Computed values

A surface Zn atom (bonded to 3 O, and to O of the adsorbate; 1.4 Å below the adsorbate-free surface's top heavy atom) beside intact adsorbed acetylacetone (enol) on (0001)-oriented wurtzite-phase ZnO, surface-hydroxylated to 5.6 bridging OH groups/nm² (coverage 0.92 per nm²) was studied in r2SCAN ΔSCF on r2SCAN+rVV10 geometries (remark: the slab has an unscreened polarization field; the slab's own field lowers the top's lines by roughly 0.2 eV against the substrate's; at best metastable, as a reacted form is lower; a bond of the surface opens), where its core-level Zn 2p3/2 binding-energy shift (relative to the substrate's own line) equals 0.40 eV and its initial-state part of the Zn 2p3/2 shift (relative to the substrate's own line) equals 0.24 eV.